DFT results

formula; symmetry; functional; remark; result
VNbCN; P3m1; PET-OMat-S (machine-learned potential); -; "elastic constant C44 94.33 GPa; Poisson's ratio (Hill average) 0.304; longitudinal speed of sound in a polycrystal 8.119 km/s; transverse speed of sound in a polycrystal 4.305 km/s; elastic Debye temperature 664.7 K"
MnCoS2; R-3m; PET-OMat-S (machine-learned potential); -; "elastic constant C44 40.91 GPa; Poisson's ratio (Hill average) 0.274; longitudinal speed of sound in a polycrystal 5.219 km/s; transverse speed of sound in a polycrystal 2.911 km/s; elastic Debye temperature 392.8 K"
Mn2PCl; P3m1; PET-OMat-S (machine-learned potential); "not the ground state; doubtful: it relaxed to a cell whose proportions differ from the given one's by over 8%"; "elastic constant C44 9.38 GPa; Poisson's ratio (Hill average) 0.301; longitudinal speed of sound in a polycrystal 3.164 km/s; transverse speed of sound in a polycrystal 1.689 km/s; elastic Debye temperature 204.0 K"
In6AlP5As2; I4mm; PET-OMAD-S (machine-learned potential); -; "elastic constant C44 18.07 GPa; Poisson's ratio (Hill average) 0.311; longitudinal speed of sound in a polycrystal 4.206 km/s; transverse speed of sound in a polycrystal 2.201 km/s; elastic Debye temperature 266.4 K"
CuAg; Pm-3m; optB88-vdW; -; "elastic constant C44 68.34 GPa; Poisson's ratio (Hill average) 0.401"
Bi2SbTe3; P-3m1; PET-OMat-S (machine-learned potential); -; elastic constant C44 34.70 GPa
Ga4Al3As6Bi; I-4m2; MACE-MPA-0 (machine-learned potential); -; "elastic constant C44 37.05 GPa; Poisson's ratio (Hill average) 0.310; longitudinal speed of sound in a polycrystal 4.495 km/s; transverse speed of sound in a polycrystal 2.359 km/s; elastic Debye temperature 269.4 K"
SnCdZn4O6; R3; CHGNet 0.3.0 (machine-learned potential); -; "elastic constant C44 17.33 GPa; Poisson's ratio (Hill average) 0.382; longitudinal speed of sound in a polycrystal 4.517 km/s; transverse speed of sound in a polycrystal 1.975 km/s; elastic Debye temperature 275.9 K"